DFT results

Crystal & Space group & Theory & Result & experiment \\
\hline
U2VO7(PO4) & I-4m2 & r²SCAN & density 4.17 g/cm3; cohesive energy per atom 6.19 eV per atom & - \\
FeNi$_6$Ga & P4/mmm, tetragonal & r²SCAN & density 9.04 g/cm3; ΔE vs. competing phases 5 meV atom⁻¹; cohesive energy per atom 4.63 eV per atom; N(E$_F$) 0.45 per eV per atom & - \\
TlHg$_5$Br$_{11}$ & C2/m, monoclinic & r2SCAN+rVV10 & density 6.56 g/cm3; ΔE vs. competing phases 7 meV atom⁻¹; cohesive energy per atom 1.90 eV per atom & - \\
Ni$_4$BP & P$\bar{6}$, hexagonal & r²SCAN & density 7.94 g/cm3; ΔE vs. competing phases 10 meV atom⁻¹; cohesive energy per atom 5.11 eV per atom; N(E$_F$) 0.30 per eV per atom & - \\
Hf$_2$FeCoSb$_2$ & P$\bar{4}$m2, tetragonal & PBE & density 10.46 g/cm3; ΔE vs. competing phases -113 meV atom⁻¹; cohesive energy per atom 5.21 eV per atom; N(E$_F$) 0.71 per eV per atom & - \\
TlPtAuS$_2$ & Pnma, orthorhombic & r2SCAN+rVV10 & density 9.62 g/cm3; ΔE vs. competing phases 43 meV atom⁻¹; cohesive energy per atom 4.05 eV per atom & - \\
MnPd$_2$Zn & I4/mmm, tetragonal & r²SCAN & density 9.64 g/cm3; ΔE vs. competing phases 4 meV atom⁻¹; cohesive energy per atom 3.79 eV per atom; N(E$_F$) 0.15 per eV per atom & - \\
Lu$_2$CoCrO$_6$ & P2$_1$/c, monoclinic & r2SCAN+U & density 8.95 g/cm3; ΔE vs. competing phases 14 meV atom⁻¹ & - \\
FeBr2 & I-42d & r2SCAN+U+rVV10 & density 4.03 g/cm3 & FeBr2 (phase not stated): density 4.636 g/cm³ (298 K, hexagonal crystals) \\
Cs$_2$NbVBr$_6$ & P$\bar{3}$m1, trigonal & r2SCAN+U & density 4.37 g/cm3 & - \\
NaAlO2 & P63/mmc & r²SCAN & density 3.61 g/cm3; cohesive energy per atom 5.36 eV per atom & NaAlO2 (β, Pna21): density 2.74 g/cm³ \\
YCuS$_2$ & Pnma, orthorhombic & r²SCAN & density 4.34 g/cm3; ΔE vs. competing phases -8 meV atom⁻¹; cohesive energy per atom 5.08 eV per atom & - \\